Calculated properties

DFT-r2SCAN run on ordered Hf0.25Zr0.25Ti0.5Si2 (space group Pm), substitutional Ta impurity at the Ti site (Ta_{Ti}) (site 1 of 2), 1/4 substitution finished: density of states within about 0.4 eV of the Fermi level = 0.311 states/eV per atom
DFT-HSE06 run on Mn5Si3-type Y5Si3, substitutional Ti impurity at the Si site (Ti_{Si}), 1/12 substitution finished: density of states within about 0.4 eV of the Fermi level = 0.442 states/eV per atom, spin polarisation near the Fermi level = -7.08 %, net spin moment of the cell = 5.865 μB, largest spin moment on one atom = 2.147 μB
HSEsol run on AuCuCa2 (space group Cmmm) finished: density of states within about 0.4 eV of the Fermi level = 0.556 states/eV per atom
DFT-PBEsol run on WTi2C2 (space group R3m), substitutional Mo impurity at the W site (Mo_{W}), doped with 14.3% molybdenum finished: density of states within about 0.4 eV of the Fermi level = 0.388 states/eV per atom
v2-sregTM run on InAu6 (space group R-3) finished: density of states within about 0.4 eV of the Fermi level = 0.295 states/eV per atom
HISS run on AgBa6N (space group R-3), neutral Ba vacancy (V_{Ba}), supercell size: 32 atoms finished: density of states within about 0.4 eV of the Fermi level = 0.866 states/eV per atom
DFT-HSE06 run on Pt7Ru5 (space group Cm), neutral Pt vacancy (V_{Pt}) (site 4 of 7), supercell size: 36 atoms finished: density of states within about 0.4 eV of the Fermi level = 0.729 states/eV per atom
DFT-HSE06 run on Ru2LaBaGe2 (space group P4mm), substitutional Ni impurity at the Ru site (Ni_{Ru}), 1/8 substitution finished: density of states within about 0.4 eV of the Fermi level = 0.524 states/eV per atom